Ir [Fm-3m], free-standing 0.96 nm thick (100) film, 5 atomic layers, 300 K, current along [011] by PBEsol on rescaled r2SCAN geometries (remark: not checked against measurements) => Sharvin conductance per unit width 21.0 G₀/nm, specific ballistic conductance G_b/A 1.70 ×10¹⁵ S/m², Sharvin conductance per unit area relative to the bulk value 0.832, CRTA conductivity divided by the bulk value at identical τ 0.703
ruthenium aluminide (RuAl) [Pm-3m], suspended (100)-oriented film, 1.04 nm in thickness,, 7 atomic layers thick, Al-terminated top and bottom, top side covered with 5.6 ordered O adatoms per nm², current in the [011] direction at 300 K by r2SCAN meta-GGA (remark: not checked against measurements) => ballistic conductance per unit width for a Fermi level shift of -0.2 eV 11.5 G₀/nm, ballistic conductance per unit width for a Fermi level shift of -0.1 eV 10.5 G₀/nm, ballistic conductance per unit width for a Fermi level shift of +0.1 eV 8.42 G₀/nm, ballistic conductance per unit width for a Fermi level shift of +0.2 eV 7.97 G₀/nm
rhodium (Rh) [Fm-3m], suspended (111)-oriented film, 0.66 nm in thickness,, 3-atomic-layer slab, ordered F adsorption on the top side at a coverage of 8 × 10¹⁴ atoms/cm², conduction along [10-1] at 300 K by r2SCAN meta-GGA (remark: not checked against measurements) => ballistic conductance per unit width for a Fermi level shift of -0.2 eV 14.4 G₀/nm, ballistic conductance per unit width for a Fermi level shift of -0.1 eV 14.5 G₀/nm, ballistic conductance per unit width for a Fermi level shift of +0.1 eV 12.2 G₀/nm, ballistic conductance per unit width for a Fermi level shift of +0.2 eV 12.7 G₀/nm
cobalt disilicide (CoSi2) [Fm-3m], suspended (111)-oriented film, 1.84 nm in thickness,, 18 atomic layers thick, terminated on each side by Si 0.77 Å above the next Co plane before relaxation, ordered top-side N adsorption at 8.2×10¹⁴ atoms/cm², [1-21] transport at 300 K by RPBE on rescaled r2SCAN geometries (remark: not checked against measurements) => Sharvin conductance per unit width 15.3 G₀/nm, specific ballistic conductance G_b/A 0.634 ×10¹⁵ S/m², Sharvin conductance per unit area relative to the bulk value 0.795, CRTA conductivity divided by the bulk value at identical τ 0.620, ballistic conductance ratio G/G_clean (same crystallographic direction) 0.797